## CrRh₃ (space group Pm3̄m), ε_biax = +1% in the (001) plane
MACE-MPA-0 (machine-learned potential) results
strain-induced change in total energy: 3.842 meV atom⁻¹
mean biaxial stress (tension positive): 4.342 GPa

## AgInSnTe4 (space group I-4)
HSE06 results
formation enthalpy: -0.32 eV/atom

## magnesium metaborate (MgB₂O₄) (space group I4/m)
r²SCAN results
formation enthalpy: -2.59 eV/atom

## NbNi₇ (space group Fm3̄m)
PBEsol results
volume per atom: 11.2 A^3/atom

## C₆H₄ClNO₂ (space group P1̄), pressurized to 3 GPa
HISS results
calculated minimum direct band gap: 4.817 eV
hole conductivity effective mass (directional harmonic mean): 5.056 m0

## C₄Cl₃CoO₄Pb (space group R3)
rVV10 results
volume per atom: 20.0 A^3/atom

## MoRuCo₂ (space group I4/mmm)
RPA@r²SCAN results
remark: doubtful: it includes the strain energy of another functional's geometry
formation enthalpy: 0.12 eV/atom

## AlB2-type molybdenum diboride, (112̄0) plane strained biaxially by +3%, remaining dimensions unchanged
HSE06 results
density of states within about 0.2 eV of the Fermi energy: 0.434 states/eV per atom
⟨v_F⟩: 7.215 10⁵ m/s
strain-induced change in total energy: 35.34 meV atom⁻¹
mean biaxial stress (tension positive): 20.41 GPa

## Cd4Zn2S3Te3 (space group Cm), +0.5% biaxial strain in the (001) plane
PBEsol results
remark: doubtful: the gap is so narrow that the bands may be crossed or inverted
calculated VBM–CBM gap: 0.11 eV

## C₅H₅N₃O (space group P1̄), pressurized to 4 GPa
rVV10 results
frequency of the lowest Γ-point optical mode (negative values denote imaginary frequencies): 67.08 1/cm

## chromium disilicide (CrSi₂) (space group Fddd)
HSE06 results
formation enthalpy: 0.00 eV/atom
experiment: CrSi2 (C40, P6222): formation enthalpy -24 kcal/mol

## Ba₆Ni₅O₁₅ (space group R32)
LDA results
remark: doubtful: it includes the strain energy of another functional's geometry
formation enthalpy: -2.12 eV/atom

## Cd5Be3S7Te (space group Cm), -2% uniaxial strain along [010]
PBEsol results
volume per atom: 21.0 A^3/atom

## VRh₃ (space group Pm3̄m)
PET-OMat-S (machine-learned potential) results
VRH shear modulus G: 151.7 GPa
Young's modulus (Voigt–Reuss–Hill average): 377.2 GPa
elastic tensor component C11: 388.0 GPa
elastic tensor component C12: 173.7 GPa
elastic tensor component C44: 191.4 GPa
VRH Poisson's ratio: 0.244

## NbWCu₂Al₄ (space group C222), P4̄m2 atomic arrangement
r²SCAN results
density of states within about 0.4 eV of the Fermi energy: 0.578 states/eV per atom
energy difference ΔE with respect to the C2 ordered configuration: 6.742 meV atom⁻¹

## Cd₂HgZnS₄ (space group P1)
r²SCAN results
volume per atom: 24.0 A^3/atom

## Mg₃MnO₄ (space group Cmmm)
r²SCAN+rVV10 results
average electron effective mass: 0.35 m0

## TiRh4Zn2Ge (space group P4/mmm), -2% biaxial strain in the (001) plane
PBEsol results
volume per atom: 13.3 A^3/atom

## Gd₆As₂P₃Te (space group C2/m)
MACE-MPA-0 (machine-learned potential) results
formation enthalpy: -1.59 eV/atom

## Pt₃SSe₂Te₃ (space group P3m1)
HSE06 results
remark: doubtful: it includes the strain energy of another functional's geometry
formation enthalpy: -0.43 eV/atom

## SrPtH₄ (space group Immm), [001]–[100] shear strain: +2.25%
r²SCAN-L results
calculated VBM–CBM gap: 1.95 eV

## Al₅P₂AsSb₂ (space group P1)
Hartree-Fock results
remark: doubtful: it includes the strain energy of another functional's geometry
energy difference ΔE with respect to the Imm2 ordered configuration: -9.887 meV atom⁻¹

## Cs₂GeCl₅Br (space group I4mm)
r²SCAN results
cell length a: 7.420 angstrom
c-axis lattice parameter: 10.27 angstrom
theoretical density: 3.499 g/cm³
mean distance to the closest neighbouring atom: 2.638 angstrom

## BaNi₂Si (space group Pmmn)
TM results
density of states within about 0.2 eV of the Fermi energy: 0.485 states/eV per atom